NaCaB5O9 (P21/c): theory against experiment

Density. Calculations give 2.64 g/cm³ with DFT-r2SCAN. Experiment gives 2.601 g/cm³ (calculated from X-ray cell).